DFT results

InAl2As3 (No. 9) by r2SCAN+rVV10 (remark: without LO-TO splitting) → highest zone-center phonon frequency 363 cm-1
BeCdSn2P4 (No. 82) by DFT (r2SCAN) (remark: without LO-TO splitting) → highest zone-center phonon frequency 517 cm-1
NbS2Br2 (No. 2) by r2SCAN+rVV10 (remark: without LO-TO splitting) → highest zone-center phonon frequency 595 cm-1
Sr3TiO5 (No. 140) by DFT (r2SCAN) (remark: has imaginary modes; without LO-TO splitting) → highest zone-center phonon frequency 803 cm-1
Bi3ScO6 (No. 14) by DFT (r2SCAN) (remark: without LO-TO splitting) → highest zone-center phonon frequency 558 cm-1
Zr3GeO (No. 63) by DFT (r2SCAN) (remark: without LO-TO splitting) → highest zone-center phonon frequency 438 cm-1
SnSeS (No. 12) by r2SCAN+rVV10 (remark: without LO-TO splitting) → highest zone-center phonon frequency 314 cm-1
LiB2N2H11 (No. 14) by r2SCAN+rVV10 (remark: without LO-TO splitting) → highest zone-center phonon frequency 3511 cm-1
copper metavanadate (No. 2) by PBEsol+U (remark: without LO-TO splitting) → highest zone-center phonon frequency 968 cm-1
barium hexafluorostannate (No. 225) by DFT (r2SCAN) (remark: has imaginary modes; without LO-TO splitting) → highest zone-center phonon frequency 601 cm-1
Mg4MnO5 (No. 12) by r2SCAN+U (remark: without LO-TO splitting) → highest zone-center phonon frequency 598 cm-1
D019 MoIr3 by DFT (r2SCAN) (remark: without LO-TO splitting) → highest zone-center phonon frequency 217 cm-1